Calculated properties

We ran DFT (r2SCAN) on wurtzstannite copper zinc tin sulfide (external pressure of 8 GPa) and found that its median of the energy distribution of optical transitions is 5.293 eV.